crystal & case & theory & remark & result \\
\hline
amorphous In-Ga-Zn oxide (In:Ga:Zn = 2:3:1) & O atom (bonded to 2 In and 2 Zn; to 2 In and 1 Zn without the defect; 3.50 Å from the defect) at interstitial H (charge -1; as a hydroxyl; nearest metals Zn at 2.3 Å, Zn at 2.4 Å, In at 2.6 Å, Ga at 2.6 Å and Ga at 2.7 Å) & HSE06 on r²SCAN geometries & such values missed their lab check; a learned potential made the glass; metals trap two of the electrons, and in HSE06 such forms are almost never as stable as charge +1; includes a lasting rearrangement of the glass & ¹⁷O quadrupole coupling constant (C_Q) 2.47 MHz \\
a-InGaZnO (In:Ga:Zn = 1:4:1) & O atom (bonded to 1 In, 1 Ga and 1 Zn; 2.80 Å from the defect) at interstitial H (charge -1; as H on metal; nearest metals In at 1.9 Å, In at 2.1 Å, Ga at 2.8 Å, In at 3.0 Å and Ga at 3.0 Å) & r2SCAN meta-GGA & such values missed their lab check; a learned potential made the glass; usually not the lowest form at this charge & ¹⁷O quadrupole coupling constant (C_Q) 4.88 MHz; EFG asymmetry parameter η 0.45 \\
amorphous indium-gallium oxide (1:2 In:Ga) & O atom (bonded to 2 In and 1 Ga at 1.83 to 2.26 Å), defect-free, quenched sample 4 & r²SCAN with semicore states & such values missed their lab check; a learned potential made the glass & ¹⁷O quadrupole coupling constant (C_Q) 6.38 MHz \\
amorphous gallium-zinc oxide (1:2 Ga:Zn) & O atom (bonded to 1 Ga and 2 Zn at 1.82 to 2.00 Å), defect-free, quenched sample 6 & r²SCAN with semicore states & such values missed their lab check; a learned potential made the glass & ¹⁷O quadrupole coupling constant (C_Q) 4.64 MHz \\
non-crystalline In$_2$O$_3$ & O atom (neighbours In at 2.08 Å (which has 5 O), In at 2.16 Å (5 O), In at 2.23 Å (5 O), In at 2.24 Å (4 O); 2.61 Å from the defect) at an O vacancy (charge 0; the missing O was bonded to 4 In; nearest metals In at 1.7 Å, In at 2.0 Å, In at 2.3 Å, In at 2.7 Å and In at 3.4 Å) & r2SCAN meta-GGA & such values missed their lab check; a learned potential made the glass & ¹⁷O quadrupole coupling constant (C_Q) -1.73 MHz; EFG asymmetry parameter η 0.46 \\
a-InGaZnO (In:Ga:Zn = 5:1:6) & O atom (bonded to 2 In and 2 Zn at 1.98 to 2.35 Å), defect-free, quenched sample 7 & LAK on r²SCAN geometries & such values missed their lab check; a learned potential made the glass & ¹⁷O quadrupole coupling constant (C_Q) 2.09 MHz \\
amorphous InGaZnO$_4$ cooled from the melt at 270 K/ps & O atom (bonded to 1 In and 2 Ga; 2.65 Å from the defect) at interstitial H (charge +1; as a hydroxyl; nearest metals Zn at 2.3 Å, Zn at 2.5 Å, Ga at 2.7 Å, Ga at 3.0 Å and In at 3.0 Å) & r2SCAN meta-GGA & such values missed their lab check; a learned potential made the glass & ¹⁷O quadrupole coupling constant (C_Q) 4.40 MHz; EFG asymmetry parameter η 0.55 \\
amorphous Ga-Zn oxide (Ga:Zn = 5:1) & O atom (bonded to 3 Ga; to 2 Ga and 1 Zn without the defect; 3.62 Å from the defect) at interstitial H (charge -1; as a hydroxyl; nearest metals Ga at 2.5 Å, Ga at 2.8 Å, Ga at 2.8 Å, Ga at 2.8 Å and Zn at 3.2 Å) & HSE06 on r²SCAN geometries & such values missed their lab check; a learned potential made the glass; metals trap two of the electrons; the sign means little, as η is near 1 & ¹⁷O quadrupole coupling constant (C_Q) 3.96 MHz \\
amorphous gallium-zinc oxide (2:1 Ga:Zn) & O atom (bonded to 3 Ga at 1.82 to 2.00 Å), defect-free, quenched sample 8 & r²SCAN with semicore states & such values missed their lab check; a learned potential made the glass; the sign means little, as η is near 1 & ¹⁷O quadrupole coupling constant (C_Q) 4.74 MHz \\
a-InGaZnO (In:Ga:Zn = 2:1:2) & O atom (bonded to 1 Ga and 2 Zn; 3.97 Å from the defect) at interstitial H (charge -1; as a hydroxyl; nearest metals Zn at 2.5 Å, In at 2.8 Å, In at 3.0 Å, In at 3.1 Å and Zn at 3.2 Å) & r2SCAN meta-GGA & such values missed their lab check; a learned potential made the glass; metals trap two of the electrons, and in HSE06 such forms are almost never as stable as charge +1 & ¹⁷O quadrupole coupling constant (C_Q) 4.31 MHz; EFG asymmetry parameter η 0.38 \\
a-InGaZnO (In:Ga:Zn = 2:1:3) & O atom (bonded to 1 In and 3 Zn; 3.61 Å from the defect) at an O vacancy holding one H (charge -1; as H on metal; the missing O was bonded to 1 In and 3 Zn; nearest metals Zn at 2.0 Å, Zn at 2.2 Å, In at 2.2 Å, Zn at 2.4 Å and Zn at 3.2 Å) & r2SCAN meta-GGA & such values missed their lab check; a learned potential made the glass; it may ionize in a larger cell; metals trap two of the electrons, and in HSE06 such forms are almost never as stable as charge +1 & ¹⁷O quadrupole coupling constant (C_Q) -1.29 MHz; EFG asymmetry parameter η 0.26 \\
amorphous indium-zinc oxide (1:3 In:Zn) & O atom (bonded to 1 In and 3 Zn; 3.50 Å from the defect) at an O vacancy (charge 0; the missing O was bonded to 1 In and 3 Zn; nearest metals In at 1.7 Å, Zn at 1.8 Å, Zn at 2.1 Å, Zn at 2.5 Å and In at 3.3 Å) & HSE06 on r²SCAN geometries & such values missed their lab check; a learned potential made the glass; it may ionize in a larger cell & ¹⁷O quadrupole coupling constant (C_Q) -2.51 MHz \\
amorphous In-Ga oxide (In:Ga = 2:1) & O atom (bonded to 1 In and 2 Ga; 2.59 Å from the defect) at interstitial H (charge -1; as H on metal; nearest metals Ga at 1.8 Å, In at 1.9 Å, Ga at 2.5 Å, Ga at 2.9 Å and Ga at 3.1 Å) & LAK on r²SCAN geometries & such values missed their lab check; a learned potential made the glass; usually not the lowest form at this charge & ¹⁷O quadrupole coupling constant (C_Q) 6.14 MHz \\
amorphous indium-zinc oxide (2:1 In:Zn) & O atom (of a hydroxyl; neighbours In at 2.19 Å (which has 6 O), In at 2.23 Å (5 O), In at 2.23 Å (5 O); H at 0.986 Å; 0.99 Å from the defect) at interstitial H (charge +1; as a hydroxyl; nearest metals Zn at 2.3 Å, In at 2.6 Å, In at 2.7 Å, In at 2.7 Å and In at 2.8 Å) & r2SCAN meta-GGA & such values missed their lab check; a learned potential made the glass; the structure isn't a minimum in HSE06 & ¹⁷O quadrupole coupling constant (C_Q) -5.19 MHz; EFG asymmetry parameter η 0.60 \\
amorphous indium-gallium oxide (1:5 In:Ga) & O atom (bonded to 2 In and 1 Ga; to 2 In and 2 Ga without the defect; 2.42 Å from the defect) at an O vacancy holding two H (charge +2; as one H on metal and a hydroxyl; the missing O was bonded to 3 Ga; nearest metals Ga at 1.9 Å, Ga at 2.2 Å, Ga at 2.3 Å, In at 3.5 Å and Ga at 3.7 Å) & r2SCAN meta-GGA & such values missed their lab check; a learned potential made the glass & ¹⁷O quadrupole coupling constant (C_Q) -5.44 MHz; EFG asymmetry parameter η 0.70 \\
a-InGaZnO (In:Ga:Zn = 3:1:1) & O atom (bonded to 1 In, 1 Ga and 2 Zn; 3.15 Å from the defect) at an O vacancy with one H 3.4 Å away (charge -1; as H on metal; the missing O was bonded to 2 In, 1 Ga and 1 Zn; the metals nearest to the vacant site are In at 1.9 Å, In at 1.9 Å, In at 2.5 Å, Zn at 2.5 Å and Ga at 3.3 Å) & HSE06 on r²SCAN geometries & such values missed their lab check; a learned potential made the glass; metals trap two of the electrons, and in HSE06 such forms are almost never as stable as charge +1 & ¹⁷O quadrupole coupling constant (C_Q) 2.59 MHz \\
amorphous indium-gallium oxide (1:1 In:Ga) & O atom (bonded to 3 Ga; 2.43 Å from the defect) at interstitial H (charge +1; as a hydroxyl; nearest metals Ga at 2.5 Å, In at 2.6 Å, Ga at 2.6 Å, Ga at 2.7 Å and In at 2.8 Å) & HSE06 on r²SCAN geometries & such values missed their lab check; a learned potential made the glass; includes a lasting rearrangement of the glass & ¹⁷O quadrupole coupling constant (C_Q) 6.39 MHz \\
amorphous Ga-Zn oxide (Ga:Zn = 1:1) & O atom (bonded to 1 Ga and 2 Zn; 3.42 Å from the defect) at an O vacancy with one H 3.9 Å away (charge -1; as H on metal; the missing O was bonded to 3 Ga; the metals nearest to the vacant site are Ga at 1.3 Å, Ga at 1.5 Å, Zn at 1.8 Å, Zn at 3.2 Å and Zn at 3.3 Å) & LAK on r²SCAN geometries & such values missed their lab check; a learned potential made the glass; metals trap two of the electrons & ¹⁷O quadrupole coupling constant (C_Q) 3.54 MHz \\
a-InGaZnO (In:Ga:Zn = 5:1:3) & O atom (bonded to 1 In and 3 Zn; 3.28 Å from the defect) at an O vacancy (charge +2; the missing O was bonded to 2 In and 2 Zn; nearest metals In at 2.1 Å, Zn at 2.2 Å, In at 2.6 Å, Zn at 2.8 Å and In at 3.4 Å) & LAK on r²SCAN geometries & such values missed their lab check; a learned potential made the glass & ¹⁷O quadrupole coupling constant (C_Q) 2.12 MHz \\
a-InGaZnO (In:Ga:Zn = 1:2:1) & O atom (bonded to 1 In, 2 Ga and 1 Zn at 1.90 to 2.39 Å), defect-free, quenched sample 6 & LAK on r²SCAN geometries & such values missed their lab check; a learned potential made the glass & ¹⁷O quadrupole coupling constant (C_Q) 2.30 MHz \\
amorphous Ga-Zn oxide (Ga:Zn = 1:5) & O atom (bonded to 1 Ga and 3 Zn; 2.82 Å from the defect) at an O vacancy (charge +2; the missing O was bonded to 1 Ga and 2 Zn; nearest metals Zn at 2.0 Å, Zn at 2.7 Å, Ga at 2.7 Å, Zn at 2.8 Å and Zn at 3.0 Å) & HSE06 on r²SCAN geometries & such values missed their lab check; a learned potential made the glass; includes a lasting rearrangement of the glass & ¹⁷O quadrupole coupling constant (C_Q) -3.54 MHz \\
non-crystalline Ga$_2$O$_3$ & O atom (bonded to 3 Ga; 2.98 Å from the defect) at an O vacancy (charge +2; the missing O was bonded to 3 Ga; nearest metals Ga at 1.6 Å, Ga at 2.5 Å, Ga at 2.7 Å, Ga at 3.2 Å and Ga at 3.3 Å) & LAK on r²SCAN geometries & such values missed their lab check; a learned potential made the glass & ¹⁷O quadrupole coupling constant (C_Q) 4.55 MHz \\
amorphous indium-zinc oxide (1:2 In:Zn) & O atom (bonded to 1 In and 3 Zn; 3.37 Å from the defect) at interstitial H (charge -1; as H on metal; nearest metals Zn at 1.6 Å, Zn at 1.8 Å, Zn at 2.5 Å, In at 2.9 Å and Zn at 3.3 Å) & r2SCAN meta-GGA & such values missed their lab check; a learned potential made the glass; usually not the lowest form at this charge & ¹⁷O quadrupole coupling constant (C_Q) -3.04 MHz; EFG asymmetry parameter η 0.68 \\
amorphous In-Ga-Zn oxide (In:Ga:Zn = 3:2:1) & O atom (bonded to 2 In and 1 Ga; 3.61 Å from the defect) at an O vacancy (charge +2; the missing O was bonded to 3 In; nearest metals In at 2.0 Å, In at 2.3 Å, In at 2.4 Å, Ga at 3.1 Å and Ga at 3.4 Å) & HSE06 on r²SCAN geometries & such values missed their lab check; a learned potential made the glass & ¹⁷O quadrupole coupling constant (C_Q) 5.73 MHz \\